At the PBEsol level, LiYPtSn in F-43m shows a static dielectric constant ε0 of 25.2.
According to PBEsol, LiMgH3 in R3c has a static dielectric constant ε0 of 10.6.
At the PBEsol level, CsCdInBr2Cl4 in C2 (lattice parameters set to CsZnInBr2Cl4 values) shows a static dielectric constant ε0 of 6.9.
At the r²SCAN+D3(BJ)-ATM level, zinc-blende AlP in F-43m (+3.6% uniaxial strain along [111], other dimensions held) shows a static dielectric constant ε0 of 9.7. Experiment gives unstrained AlP (zincblende, F-43m) a static permittivity of 9.8 (298 K).
According to r²SCAN, Sr4As2BrI in R-3m has a static dielectric constant ε0 of 11.2.
At the PBEsol level, Mg2CdZnSe4 in P-4m2 (-1% biaxial strain in the (110) plane) shows a static dielectric constant ε0 of 8.8.
According to r²SCAN, BPO4 in F-43m has a static dielectric constant ε0 of 4.9.
According to PBEsol, NaIn2I3 in Immm ((010)-plane biaxial strain: -1.5%) has a static dielectric constant ε0 of 16.9.
At the r²SCAN level, LaBi2O4Br in P4/mmm (+1.6% [100] uniaxial strain, lateral dimensions fixed) shows a static dielectric constant ε0 of 41.4.
At the r²SCAN level, Zn3PI3 in Pm (-2.4% axial strain in the [100] direction) shows a static dielectric constant ε0 of 9.0.
At the r²SCAN level, Cu3TaS2Te2 in Cmm2 (+1.5% axial strain in the [010] direction) shows a static dielectric constant ε0 of 7.4.
At the PBEsol level, Li2MgCl4 in Cmmm shows a static dielectric constant ε0 of 8.7.
According to PBEsol, Rb3NbSeTe3 in R3m (+2.4% biaxial strain parallel to (0001), zero out-of-plane strain) (remark: doubtful) has a static dielectric constant ε0 of 9.8.
At the PBEsol level, TaIrGe in F-43m shows a static dielectric constant ε0 of 25.6.
According to PBEsol, CdAlNO in Pmc2_1 has a static dielectric constant ε0 of 10.4.
At the r²SCAN level, GaB5P6 in P31m (remark: doubtful) shows a static dielectric constant ε0 of 9.4.
At the PBEsol level, Ca2SbI in R-3m shows a static dielectric constant ε0 of 14.1.
According to PBEsol, half-Heusler LiCaP has a static dielectric constant ε0 of 10.3.
According to PBEsol, LiNbO3-type ZnTiO3 in R3c (-4.5% [0001] uniaxial strain, lateral dimensions fixed) has a static dielectric constant ε0 of 38.7. Experimentally, unstrained ZnTiO3 (R-3) has a static permittivity of 21 (ceramic, microwave frequency).
According to PBEsol, Na2AuH5 in I4mm has a static dielectric constant ε0 of 8.4.
At the PBEsol level, Cs3AgAuI in I4/mmm (remark: doubtful) shows a static dielectric constant ε0 of 9.5.
At the PBEsol level, GaSbO4 in C2/m (lattice parameters set to ScSbO4 values) (remark: doubtful) shows a static dielectric constant ε0 of 16.0.
At the PBEsol level, Ba2ZrSnN4 in I-4 shows a static dielectric constant ε0 of 18.1.
According to r²SCAN, CsKOsO4 in I-4 (lattice parameters set to CsRbOsO4 values) has a static dielectric constant ε0 of 5.0.